Simulation summary

intermetallic FePd2Cu [#139]
functional: PBEsol
net magnetic moment: 0.9 μB per atom

calcium iridium nickel phosphide (CaIrNiP2) [#119], arsenic-for-phosphorus substitution, 1 out of 10
functional: r2SCAN
substitution energy: 0.5 eV

PbB4O7 [Pmn21]
functional: r2SCAN50
computed widest gap near the Fermi level: 8.649 eV
computed gap between filled and empty levels: 8.649 eV

PtNi5Sn2 [I4/mmm], Pb substituting for Sn, 1 in 8
functional: PET-OMAD-S (machine-learned potential)
substitution energy: 1.4 eV

intermetallic Ba3Ga2(110) surface [#15], 12.3 Å thick film
functional: PBEsol
density of states within about 0.2 eV of the Fermi level: 0.874 states/eV per atom

YCu3P2 [P-3m1]
functional: HSE06
density of states within about 0.4 eV of the Fermi level: 0.044 states/eV per atom

tin germanide (SnGe5) [#8]
functional: BLYP
computed widest gap near the Fermi level: 0.201 eV
computed gap between filled and empty levels: 0.201 eV

SrBaSbI [#160]
functional: PBEsol
remark: without LO-TO splitting
highest zone-center phonon frequency: 125 cm⁻¹